First-principles data

pyrite-type zinc diselenide
functional: r2SCAN+rVV10
volumetric mass density: 6.01 g/cm³
energy relative to competing phases: 107 meV per atom
cohesive energy Ec: 2.81 eV per atom

rock-salt ytterbium monoxide
functional: r2SCAN+rVV10
volumetric mass density: 11.74 g/cm³
energy relative to competing phases: -169 meV per atom
cohesive energy Ec: 5.81 eV per atom

FeCoSb4 (P2/m)
functional: DFT-r2SCAN
volumetric mass density: 8.19 g/cm³
energy relative to competing phases: 94 meV per atom
cohesive energy Ec: 3.26 eV per atom
electronic density of states at the Fermi level N(EF): 0.20 per eV per atom

tetragonal AgLa₄ (I4/m)
functional: DFT-r2SCAN
volumetric mass density: 6.52 g/cm³
energy relative to competing phases: 5 meV per atom
cohesive energy Ec: 3.82 eV per atom
electronic density of states at the Fermi level N(EF): 1.24 per eV per atom